Computed values

Q: What does r²SCAN ΔSCF on r²SCAN+rVV10 geometries give for a surface Hf atom (bonded to 6 O, and to Cl of the adsorbate; 1.8 Å below the adsorbate-free surface's top heavy atom; one of 2 alike) beside intact adsorbed SiCl4 on (1̄11)-oriented monoclinic HfO₂ after surface hydroxylation (2.3 × 10¹⁴ terminal and 2.3 × 10¹⁴ bridging OH groups/cm²) (0.76 nm⁻² coverage) (remark: its lab check passed, but had no case like this; at best metastable, as a reacted form is lower; less sure for a transition metal in a compound)?
A: The Hf 4f7/2 chemical shift referenced to the substrate's own Hf 4f7/2 line is 0.06 eV, the Hf 4f7/2 BE shift from the substrate line (initial-state part only) is 0.05 eV and the screening component of the substrate-referenced hafnium 4f7/2 binding-energy shift is 0.01 eV.

Task: estimate the one-shot HSE06 on r²SCAN+rVV10 orbitals and geometries result for an unsupported 5-cation-layer (111) slab cleaved from ferroelectric o-Hf₀.₅Zr₀.₅O₂ (Pca21) (polar axis c, Hf and Zr in alternate planes, at +3% biaxial strain, with 1 × (OH⁻ added on the positive face and H⁺ added on the negative face) per 48 Å² cell) (remark: this method missed its lab check; sensitive to the arrangement of H; the k-mesh can miss a band edge).
Answer: ionization energy (IE) from the bulk VBM at the face with positive polarization charge 7.83 eV and E_vac − E_VBM(bulk) at the negative polar surface 6.90 eV

Task: estimate the transition-state theory on r²SCAN+rVV10 (no better than guessing on published processes) result for the initial uptake of methylsilane with no inhibitor on bare Si(100) in the p(2×2) buckled-dimer reconstruction relative to OH-terminated amorphous SiO₂ (4.1 groups/nm²) (precursor gas at 10 Pa) (remark: this method missed its lab check on sticking probabilities; first steps on ideal surfaces, not a film's selectivity; one patch of a glass that a learned potential made; the limits are for a further step that takes 1 s or no time; the slab has a lower form; this approach missed its lab check on selectivity; uptake on bare Si may be too low).
Answer: lower bound for the base-10 logarithm of the ratio of uptake rates on clean, unterminated Si versus SiO₂ at 600 °C 6.7 and upper bound on log₁₀[r_uptake(bare Si)/r_uptake(SiO₂)] at T = 600 °C 7.7

Q: What does HSE06 on r²SCAN geometries give for an In atom (bonded to 6 O; 2.98 Å from the defect) at an O vacancy holding two H (charge +2; as one H on metal and a hydroxyl; the missing O was bonded to 1 In and 3 Zn; nearest metals Zn at 2.0 Å, Zn at 2.0 Å, In at 2.1 Å, Zn at 2.4 Å and Zn at 3.6 Å) in amorphous In-Ga-Zn oxide (In:Ga:Zn = 1:1:2) (remark: such values missed their lab check, which had only other elements; a learned potential made the glass; the sign means little, as η is near 1)?
A: The ¹¹⁵In quadrupole coupling C_Q (eQV_zz/h) is -173 MHz.

Q: What does PBEsol give for Ga-doped monoclinic HfO₂ (P21/c) with Ga on 18.8% of cation sites and charge-compensating vacancies on 4.69% of O sites (fully relaxed, single Hf₂₆Ga₆O₆₁ SQS)?
A: The mean static dielectric constant at fixed strain is 17.4, the minimum principal value of the static relative permittivity tensor at fixed strain is 15.7, the middle principal static relative permittivity at fixed strain is 17.8 and the maximum principal static dielectric constant, strain-clamped is 18.8.

Task: estimate the scalar-relativistic MP2 result for an isolated Cu⁰–Ba⁰ atom pair (lowest-lying state found, central collision (b = 0), energy in the centre-of-mass frame) (remark: not checked against measurements; less sure, as one determinant describes the pair poorly).
Answer: minimum interatomic separation R_min in a collision at 3 eV 1.869 Å, minimum interatomic separation R_min in a collision at 10 eV 1.626 Å, minimum interatomic separation R_min in a collision at 30 eV 1.377 Å and minimum interatomic separation R_min in a collision at 100 eV 1.102 Å

Q: What does ωB97X-D3(BJ) give for gaseous ZrF4(SMe2) (name: (dimethyl sulfide)tetrafluorozirconium)?
A: The centre-to-ligand Zr–F distance is 1.921 Å, the r(Zr-S) is 2.781 Å, the F-Zr-F bond angle (min.) is 100 °, the ∠(F–Zr–F)_max is 120 °, the smallest F–Zr–S valence angle is 79 ° and the maximum F–Zr–S valence angle is 178 °.

Task: estimate the harmonic transition-state theory on r²SCAN+rVV10//rev-vdW-DF2 result for the reaction cyclo[C(CH2CH3)CH2CH2CH2CH2]* → cyclo[C(CH2CH3)CH2CH2CH2CH]* + H* on Ru(10-11) (remark: the same calculation in rev-vdW-DF2 missed its lab check on barriers).
Answer: log10 of the forward rate coefficient in s⁻¹ at 200 °C 13.0, log10 of the forward rate coefficient in s⁻¹ at 300 °C 13.1, log10 of the forward rate coefficient in s⁻¹ at 400 °C 13.1 and log10 kb (s⁻¹ per site, unit coverages) at 300 °C 5.0

Task: estimate the HSE06 result for B20 PtAl (space group P213) (remark: not checked against measurements).
Answer: G/A (ballistic) across (001) 0.195 ×10¹⁵ S/m², G/A (ballistic) across (110) 0.189 ×10¹⁵ S/m², G/A (ballistic) across (111) 0.195 ×10¹⁵ S/m² and average Sharvin conductance per unit area over all plane orientations 0.193 ×10¹⁵ S/m²

Task: estimate the optB88-vdW//rev-vdW-DF2 result for Ti(HI)(NH) adsorbed on the N/Ti termination of TiN(100) (remark: the same calculation in rev-vdW-DF2 missed its lab check).
Answer: formation energy taking Ti(s), HI(g), NH₃(g) and H₂(g) as the reference states -0.41 eV

Task: estimate the HSE06 result for an interstitial Co atom in tetragonal ZrO₂ (remark: a lower state may be missing; less sure for a partly filled d or f shell; a charge may not be stable; the host's gap may be too narrow; this method missed its lab check).
Answer: E(+1/0) - E_VBM 5.34 eV, E_CBM - E(+1/0) 0.40 eV, E(0/-1) - E_VBM 5.36 eV and E_CBM - E(0/-1) 0.38 eV

Q: What does ωB97M-V/SMD//B3LYP-D4 with no outer waters give for Mn(C₂H₃N₃)(H₂O)₅²⁺ (aq) (octahedral, sextet, ligand bound by 1 ring N, protonated at ring N; ligand, in any protonation state: 1,2,4-triazole)?
A: The Mn–N(ring) WBI is 0.19, the WBI_min(Mn–OH2) is 0.14 and the Mn–H₂O Wiberg bond order (highest value) is 0.15.

Q: What does transition-state theory on ωB97M-V//r²SCAN+rVV10 give for the reaction Hhfac → C5HO2F6* + H* (Hhfac = hexafluoroacetylacetone (enol)) on amorphous Si3N4 with 4.3 NH2 and 4.3 NH per nm² (1.16 nm² cell, gas at 10 Pa) (remark: r2SCAN+rVV10 missed its lab check on sticking probabilities; its edge-sharing tetrahedra may be unusually reactive; no saddle was found; one patch of a glass that a learned potential made; the product can fall back, so it assumes a further step that takes 1 s; the slab has a lower form)?
A: The log10 of the site-normalised net rate (s⁻¹) at 150 °C, parallel reactions not considered is 2.5, the log10 of the site-normalised net rate (s⁻¹) at 250 °C, parallel reactions not considered is -0.6, the log10 of the site-normalised net rate (s⁻¹) at 350 °C, parallel reactions not considered is -2.7 and the log10 of the site-normalised net rate (s⁻¹) at 450 °C, parallel reactions not considered is -4.2.

Q: What does HSE06 give for the Mg vacancy next to an interstitial H atom in magnesium oxide (MgO) (charge state 0, S = 1/2, approximately C_4v symmetry) (remark: HSE06, which gave the structure, may spread the hole too far)?
A: The total net spin on hydrogen atoms is 0.00 electrons, the total net spin on magnesium atoms is -0.02 electrons and the total net spin on oxygen atoms is 1.02 electrons.

Q: What does optB88-vdW//rev-vdW-DF2 give for CH₃CH₂CH₂_ads → CH₃CH₂CH_ads + H_ads on aluminum-terminated RuAl(100) (remark: not checked against measurements)?
A: The reaction energy with each species adsorbed separately is 0.72 eV.

Task: estimate the transition-state theory on rev-vdW-DF2//r²SCAN+rVV10 result for the reaction [C4H11O3Si]* + Ru(tmm)(CO)3 → [C4H11O3Si]Ru(tmm)(CO)2* + CO (Ru(tmm)(CO)3 = tricarbonyl(trimethylenemethane)ruthenium) at a full inhibitor layer of butyltrihydroxysilane (bound by Si(nBu)(OH)3 → SiC4H11O3* + H*; 2.8 per nm²) on SiOCH model surface of methylated a-SiO₂ (2.8 Si-CH₃/nm², 1.4 OH/nm²) (1.45 nm² supercell, gas pressure 10 Pa) (remark: not checked against measurements; an unconfirmed saddle; one patch of a glass that a learned potential made; the slab may have a lower form; with estimated vibrations).
Answer: log10 of the site-normalised net rate (s⁻¹) at 150 °C, parallel reactions not considered -17.3, log10 of the site-normalised net rate (s⁻¹) at 250 °C, parallel reactions not considered -14.1 and log10 of the site-normalised net rate (s⁻¹) at 350 °C, parallel reactions not considered -11.9

Task: estimate the HISS result for amorphous indium gallium oxide (1:2 In:Ga) with one O replaced by F (on O site, pre-defect bond distances to Ga/In/In = 1.83/2.06/2.15 Å) (remark: a learned potential made the glass; not checked against measurements; one site in one model).
Answer: energy of the oxygen vacancy filling reaction with half a molecule of F₂ (defect charge 0 unfilled and +1 filled, Fermi level at the conduction band minimum, negative if favoured) -3.33 eV and energy of the oxygen vacancy filling reaction with half a molecule of F₂ (defect charge +2 unfilled and +1 filled, Fermi level at the conduction band minimum, negative if favoured) -4.31 eV

Q: What does LDA give for perovskite SrTiO₃:La,Al (1 La_Sr + 1 Al_Ti per 4 f.u.) ((001) film, biaxial strain ε = -3%, minimum-energy configuration among those sampled, P2) (remark: not checked against measurements; for one orientation of the dopants)?
A: The strain energy relative to the unstrained cell is 87.9 meV per formula unit and the mean in-plane stress (positive for tension) is -10.1 GPa.

Q: What does HSE06 on r²SCAN geometries give for an In atom (bonded to 5 O at 2.02 to 2.25 Å) in amorphous oxide with a metal composition of In:Ga:Zn = 3:1:2 (melt-quench model no. 4, without defects) (remark: such values missed their lab check, which had only other elements; a learned potential made the glass)?
A: The ¹¹⁵In quadrupole coupling C_Q (eQV_zz/h) is -221 MHz.

Q: What does HSE06 give for C on N's site next to a vacancy of O in Si2N2O (space group Cmc21) (charge 0, spin 1/2, about C1 symmetry, nucleus: Si with 1 O at 1.63 Å and 3 N at 1.71 to 1.73 Å, 4.43 Å from the atom with the most spin) (remark: the isotropic part lacks core polarization)?
A: The isotropic hyperfine interaction with the ²⁹Si nucleus is -6.48 MHz and the axial component b of the ²⁹Si hyperfine tensor (A∥ = a + 2b) is -0.66 MHz.

Task: estimate the r²SCAN+rVV10 result for a single Mo adatom on W(110) with both in-plane lattice constants reduced by 1.5% (remark: this method missed its lab check on metal adatoms).
Answer: adsorption energy relative to the free atom (negative = bound) -5.243 eV

Q: What does ωB97M-V/SMD//B3LYP-D4 give for the first transition state (TS1) of Si–O bond cleavage by H2O, assisted by HF, in the Si(OH)₂F-OSi(OH)₃ cluster model of SiO₂ in water (3 further explicit waters, etchant at 1 mol/L, associative path; at this point: Si-O forms)?
A: The Si-O Wiberg bond order (bond to the leaving group) is 0.70, the net atomic charge of the silicon centre from intrinsic atomic orbitals is 1.97 e, the leaving-oxygen IAO charge is -1.02 e and the Wiberg bond order (WBO) of the forming silicon–oxygen bond is 0.22.

Q: What does r²SCAN+rVV10 give for AlMe2Cl adsorbed on Ge(111) with one H on each top Ge atom (coverage 0.80 × 10¹⁴ cm⁻², molecular state) (remark: not checked against measurements)?
A: The adsorption energy relative to half a free dimethylaluminum chloride molecule, [AlMe2Cl]2 is 0.22 eV.

Task: estimate the r²SCAN ΔSCF result for the Sn vacancy in rutile SnO₂ (space group P4₂/mnm, No. 136) (charge -4, atom: Sn with 6 O at 1.95 to 2.15 Å, 3.1 Å from the defect) (remark: such values missed their lab check, which had only other elements).
Answer: ΔEB(Sn 3d) relative to the perfect crystal -1.97 eV, initial-state contribution to the Sn 3d core-level shift relative to the perfect crystal -1.97 eV and final-state relaxation contribution to the Sn 3d BE shift from the perfect-lattice value 0.00 eV